Simulation summary

When the strontium nickel boride SrNi4B (P6/mmm) is calculated with r2SCAN, the reflectance at a wavelength of 450 nm is 51 %, the reflectance at a wavelength of 550 nm is 54 %, the reflectance at a wavelength of 633 nm is 55 % and the reflectance at a wavelength of 650 nm is 56 %.
When gamma-FeNaO2 is calculated with r²SCAN+SOC, the magnetocrystalline anisotropy coefficient is -0.023 MJ/m³ and the magnetocrystalline anisotropy energy is -0.0079 meV per magnetic atom.
We ran r2SCAN on intermetallic La4MgNi2 (Cc) and found that its avg. Bader vol. (La) is 28.5 Å^3, its avg. Bader vol. (Mg) is 21.7 Å^3 and its avg. Bader vol. (Ni) is 28.5 Å^3.
When BBa2N3Sr (P4/mmm) is calculated with GW (G0W0 from r²SCAN), the theoretical smallest valence-to-conduction band separation at the same k-point is 2.13 eV, the Z(VBM) is 0.73, the quasiparticle residue at the bottom of the conduction band is 0.81, the theoretical SOC-corrected band gap is 1.96 eV and the theoretical lowest direct bandgap including spin-orbit interaction is 2.10 eV.
We ran r2SCAN on intermetallic HfTiNbRh (P4mm) and found that its volume per atom is 17 Å3/atom.
When Mg2RhO2(BO3) (Pbam) is calculated with r2SCAN, the b-axis electron effective mass is 0.47 m₀, the electron m* (∥ a) is 3.4 m₀ and the m_e*[001] is 10 m₀.
When PbCeTeO6 (P-31c) is calculated with HSE06, the theoretical smallest valence-to-conduction band separation at the same k-point is 2.83 eV, the theoretical SOC-corrected band gap is 2.72 eV and the theoretical lowest direct bandgap including spin-orbit interaction is 2.72 eV.
When the vanadium ruthenium rhodium germanide VRuRhGe (I-4m2) is calculated with r2SCAN, the electric field gradient V_zz at V is 2.79 ×10²¹ V/m², the vanadium electric field gradient (EFG) asymmetry parameter is 0.00, the magnitude of C_Q(V) is 3.51 MHz, the position of the highest-frequency peak in the vanadium NQR spectrum is 0.752 MHz, the electric field gradient V_zz at Ru is 3.03 ×10²¹ V/m² and the ruthenium electric field gradient (EFG) asymmetry parameter is 0.98.
We ran r2SCAN on CaY5Ag4 (P4/mmm) and found that its ε_1 at 633 nm is -5.6 and its imaginary part of the dielectric function at 633 nm is 7.1.
When BrCLaN2 (P21/m) is calculated with r2SCAN, the N 2p orbital occupancy per atom is 3.8, the VBM-referenced center of mass of the occupied N 2p partial DOS is -2.81 eV, the Br 4p orbital occupancy per atom is 5.3 and the VBM-referenced center of mass of the occupied Br 4p partial DOS is -1.80 eV.
We ran r2SCAN on the calcium scandium selenide Ca3ScSe4 (P4/mmm) and found that its ρλ along the worst axis is 89.2 ×10⁻¹⁶ Ω m².
When intermetallic LaYCoCu (Amm2) is calculated with r2SCAN, the elastic shear modulus is 20.7 GPa, the Young's modulus of elasticity is 55.0 GPa, the Poisson's coefficient ν is 0.33, the volumetric mass density is 6.44 g/cm³, the bulk modulus of elasticity is 53.6 GPa and the A^U is 0.14.
We ran r2SCAN on Sb2Sc6Se3Te (C2/m) and found that its avg. Bader vol. (Sc) is 12.0 Å^3, its avg. Bader vol. (Sb) is 36.9 Å^3, its avg. Bader vol. (Te) is 36.8 Å^3 and its avg. Bader vol. (Se) is 30.5 Å^3.
When intermetallic La3Au2In (P4/mmm) is calculated with r2SCAN, the N(E_F) with SOC is 0.76 per eV per atom.
When the sodium neodymium plutonium sulfide Na4NdPu3S8 (R-3m) is calculated with r2SCAN, the hole eff. mass (ab plane) is 31 m₀.
When C3Ge3Sc4Ta2 (C2/c) is calculated with r2SCAN, the PDOS(E_F) of scandium 3d orbitals per eV per atom of Sc is 0.43, the PDOS(E_F) of tantalum 5d orbitals per eV per atom of Ta is 0.62, the PDOS(E_F) of germanium 4s orbitals per eV per atom of Ge is 0.011, the PDOS(E_F) of germanium 4p orbitals per eV per atom of Ge is 0.16 and the PDOS(E_F) of carbon 2p orbitals per eV per atom of C is 0.079.
When Na2PtF6 (P321) is calculated with r²SCAN shifted to the HSE06 gap, the long-wavelength limit of the optical refractive index n_∞ is 1.52, the electronic part of the relative permittivity (ε_el) is 2.31, the index of refraction at 589 nm is 1.53, the long-wavelength birefringence is 0.021, the double refraction for 589 nm light is 0.023 and the Abbe number is 49. Experiment gives it a refractive index of 1.448 (single crystal, least principal value).
We ran r2SCAN on the yttrium ruthenium germanide Y3RuGe2 (Pnma) and found that its average partial charge on yttrium by Bader partitioning is 1.58 e, its average partial charge on ruthenium by Bader partitioning is -1.46 e and its average partial charge on germanium by Bader partitioning is -1.63 e.
When Ca2Pt6Ge (C2/m) is calculated with r2SCAN, the DOS at E_F is 0.33 per eV per atom.
When intermetallic RuRh6Pt (P4/mmm) is calculated with r2SCAN, the volume per atom is 14 Å3/atom.
When Mg5HfRh6 (Cmmm) is calculated with r2SCAN, the avg. Bader vol. (Mg) is 5.2 Å^3, the avg. Bader vol. (Hf) is 12.6 Å^3 and the avg. Bader vol. (Rh) is 23.8 Å^3.
We ran r2SCAN on intermetallic BaLa2Ru (R3m) and found that its imaginary part of the interband dielectric function at 3 eV is 13 and its imaginary part of the interband dielectric function at 5 eV is 3.8.
We ran r2SCAN on intermetallic Ta7Nb (I4/mmm) and found that its PDOS(E_F) of tantalum 5d orbitals per eV per atom of Ta is 1.06 and its PDOS(E_F) of niobium 4d orbitals per eV per atom of Nb is 1.07.
When AsCr2O6Tc (P1) is calculated with r²SCAN+U, the magnetic moment is 0.4 μB/atom.